| Compound | Case | Method | Remark | Bader charge of the Ti atom [e] | Total Bader charge of the ligands [e] | Outward displacement of the Ti atom [Å] | Length of the Ti atom's shortest bond to the surface [Å] | Number of the Ti atom's remaining bonds to the surface |
|---|---|---|---|---|---|---|---|---|
| anatase TiO₂(101) without adsorbates | top Ti atom (originally bonded to 5 O) carrying 2 tfac (the surface has 2 H on its O atoms; tfac = trifluoroacetylacetonate), periodic surface cell, 1.55 nm² in area | r2SCAN+rVV10 | a state may be metastable | 2.35 | -1.29 | 1.58 | 1.77 | 3 |